First-principles data

orthorhombic nickel monosilicide (Pnma), substitutional Hf on the Si site
functional: RPBE + defect scattering theory
remark: not checked against measurements
orientationally averaged specific residual resistivity (dilute limit): 17.6 μΩ cm per at.%

bulk HfF4 (C2/c), etch reaction HfF4(s) + 4 HNMe2(g) → Hf(NMe2)4(g) + 4 HF(g)
functional: HSE06-D3(BJ)//r2SCAN+rVV10
remark: only r2SCAN+rVV10 has a lab check's verdict
energy of the overall reaction per atom removed: 6.89 eV

α-cristobalite SiO2 (101) with silanol number α_OH = 4.9 nm⁻² (single silanols), C atom (in C4H12NOSi; bonded to 3 H and N; one of 2 alike) of the adsorbed product of the step O-SiMe2(NMe2)* + N2O → O-SiMe(NMe2)(OMe)* + N2 (earlier: SiMe2(NMe2)2 binds at O-H and loses NMe2 as HNMe2), areal coverage of 0.61 per square nanometer
functional: PBEsol ΔSCF on r2SCAN+rVV10 geometries
remark: its lab check passed, but had no case like this; the product may have lower forms
binding energy E_b of the carbon 1s level with respect to the vacuum level of the surface without adsorbates (calibrated to one measured line): 291.32 eV

hydroxylated m-ZrO2(-111) with 4.5 bridging OH/nm², reaction O-H* + Ru(EtCp)2 → O-Ru(EtCp)* + EtCpH (Ru(EtCp)2 = bis(ethylcyclopentadienyl)ruthenium) at a full inhibitor layer of acetylacetone (enol) (bound by Hacac + OH* → C5H7O2* + H2O; 3.0 per nm²), surface cell area 1.33 nm²
functional: HSE06-D3(BJ)//r2SCAN+rVV10
remark: not checked against measurements; from a constrained structure, not a true saddle
E_TS relative to the separated reactants: 5.03 eV
energy barrier with respect to the adsorbed state: 5.73 eV
TS energy on the inhibited surface relative to that on the uninhibited surface, each at its best site: 4.25 eV

cyclo[CCCHCHCH]* → CHCHCHCC* on the Si-terminated (10-12) slab of NbSi2
functional: harmonic transition-state theory on rev-vdW-DF2
remark: this method missed its lab check on barriers; the surface itself rearranges
log10 k_fwd (s⁻¹) at 200 °C: -4.8
log10 k_fwd (s⁻¹) at 300 °C: -1.5
log10 k_fwd (s⁻¹) at 400 °C: 0.8

freestanding HfO2 membrane with (100) faces and 8 cation layers, derived from the tetragonal P42/nmc polymorph, 3 O removed from each face of the 37 Å² slab cell with 2 F added for each one, indexed using cell edges of 3.6, 3.6 and 5.2 Å
functional: r2SCAN+rVV10
remark: not checked against measurements; it may have no barrier to the lower form; only metastable
separation of cation layers 7 and 8 (layer 1 at the face with the higher vacuum level): 1.699 angstrom

fcc Cu Σ83(119)[1-10] STGB
functional: PBEsol
remark: the same calculation in r2SCAN missed its lab check; may depend on the cell's size
GBE (grain boundary energy): 0.742 J/m²

the gas-phase oxygen transfer Co(CO)2(NO) + N2O → CoO(CO)2(NO) + N2
functional: PBE0-D3(BJ)//ωB97X-D3(BJ)
remark: the same calculation in ωB97M-V missed its lab check on activation energies; spin-contaminated; a lower saddle may exist; one step's saddle wasn't found in DFT
enthalpy of the transition state at 298 K relative to the separated reactants for step 1 of 2 on the triplet pathway: 117.8 kJ/mol